formula; case; theory; remark; result
InGaZnO₄ (amorphous, low density, 4.75 g/cm³); "Ga atom (bonded to 4 O; 3.48 Å from the defect) at interstitial H (charge -1; as a hydroxyl; nearest metals Ga at 2.3 Å, In at 2.6 Å, Zn at 3.0 Å, Ga at 3.1 Å and In at 3.1 Å)"; HSE06 on r2SCAN geometries; "such values missed their lab check; a learned potential made the glass; metals trap two of the electrons, and in HSE06 such forms are almost never as stable as charge +1"; C_Q (e²qQ/h) of ⁷¹Ga -4.2 MHz
a-In–Ga–Zn–O with cation ratio In:Ga:Zn = 2:2:1; Ga atom (bonded to 5 O at 1.88 to 2.10 Å), pristine, quenched model 2; r2SCAN with semicore states; "such values missed their lab check; a learned potential made the glass"; C_Q (e²qQ/h) of ⁷¹Ga 14.3 MHz
amorphous In-Ga-Zn oxide (In:Ga:Zn = 2:1:1); "Ga atom (bonded to 4 O; 2.75 Å from the defect) at an O vacancy (charge +2; the missing O was bonded to 1 In and 2 Ga; nearest metals In at 2.1 Å, Ga at 2.6 Å, Ga at 2.7 Å, Zn at 3.2 Å and In at 3.3 Å)"; LAK on r2SCAN geometries; "such values missed their lab check; a learned potential made the glass"; C_Q (e²qQ/h) of ⁷¹Ga -23.8 MHz
a-In–Ga–Zn–O with cation ratio In:Ga:Zn = 3:2:1; "Ga atom (bonded to 5 O; 2.24 Å from the defect) at an O vacancy (charge +2; the missing O was bonded to 2 In and 2 Ga; nearest metals In at 2.2 Å, Ga at 2.2 Å, Ga at 2.3 Å, In at 2.4 Å and In at 3.0 Å)"; LAK on r2SCAN geometries; "such values missed their lab check; a learned potential made the glass; includes a lasting rearrangement of the glass"; C_Q (e²qQ/h) of ⁷¹Ga 16.6 MHz
a-In–Ga–Zn–O with cation ratio In:Ga:Zn = 4:2:3; "Ga atom (with a share of the trapped electrons; neighbours O at 1.89, 1.92 and 1.92 Å; nearest metal Zn at 2.53 Å; 1.62 Å from the defect) at an O vacancy (charge 0; the missing O was bonded to 1 In, 1 Ga and 1 Zn; nearest metals Ga at 1.6 Å, Zn at 1.7 Å, In at 2.3 Å, In at 3.0 Å and Zn at 3.1 Å)"; LAK on r2SCAN geometries; "such values missed their lab check; a learned potential made the glass"; "C_Q (e²qQ/h) of ⁷¹Ga -18.1 MHz; EFG tensor asymmetry 0.70"
Ga-Zn-O in the amorphous phase (Ga:Zn at. ratio 1:2); "Ga atom (neighbours O at 1.83, 1.83, 1.84 and 1.88 Å; nearest metal Zn at 3.06 Å; 2.4 Å from the defect) at interstitial H (charge +1; as a hydroxyl; nearest metals Ga at 2.4 Å, Zn at 2.5 Å, Zn at 2.5 Å, Zn at 2.6 Å and Zn at 2.8 Å)"; HSE06 on r2SCAN geometries; "such values missed their lab check; a learned potential made the glass; includes a lasting rearrangement of the glass"; "C_Q (e²qQ/h) of ⁷¹Ga 11.9 MHz; EFG tensor asymmetry 0.11"
In-Ga-O in the amorphous phase (In:Ga at. ratio 1:5); "Ga atom (neighbours O at 1.83, 1.83, 1.90 and 1.93 Å; nearest metal Ga at 2.82 Å; 3.17 Å from the defect) at interstitial H (charge +1; as a hydroxyl; nearest metals Ga at 2.5 Å, Ga at 2.5 Å, Ga at 2.7 Å, Ga at 2.8 Å and Ga at 3.1 Å)"; HSE06 on r2SCAN geometries; "such values missed their lab check; a learned potential made the glass"; "C_Q (e²qQ/h) of ⁷¹Ga 23.7 MHz; EFG tensor asymmetry 0.36"
a-In–Ga–Zn–O with cation ratio In:Ga:Zn = 1:1:2; Ga atom (bonded to 4 O at 1.85 to 1.94 Å), pristine, quenched model 1; r2SCAN with semicore states; "such values missed their lab check; a learned potential made the glass"; C_Q (e²qQ/h) of ⁷¹Ga 16.6 MHz